Compound; Symmetry; Case; Functional; Remark; Result
FeC2N2S2; No. 2; ε_biax = -0.8% in the (001) plane; rVV10; -; "unit-cell parameter a 3.635 Å; length of lattice vector b 5.390 Å; lattice parameter c 5.901 Å; mass density 2.637 g/cc; mean NN distance 1.415 Å; shortest center-to-vertex distance in the C coordination polyhedron 1.175 Å"
TiWO4; Cmmm; -1.2% biaxial strain in the (001) plane; PBE; -; computed E_gap 0.00 eV
VFe2Al; Fm-3m; -1.5% uniaxial strain along [001]; LDA; without LO-TO splitting; maximum zone-center phonon frequency (no LO-TO splitting) 411 cm⁻¹
Cs2HgTe2; Pbam; -; PBEsol; -; Debye temperature derived from elastic moduli 88.60 K